Simulation summary

Q: What does hybrid DFT (HSE06) give for Ba2GaNbO6 (#225) (remark: without LO-TO splitting)?
A: The maximum zone-center phonon frequency (no LO-TO splitting) is 790 cm⁻¹.

Task: estimate the DFT (PBEsol) result for LiB (#194).
Answer: density of states within about 0.2 eV of the Fermi energy 0.160 states/eV per atom and ⟨vF⟩ 5.678 10⁵ m/s